Simulation summary

Pt₂YB [I4̄2d] by GGA-PBE → net magnetization 0.00 μ_B/atom
EuMo6S8 [R-3] by GGA-PBE → net magnetization 0.43 μ_B/atom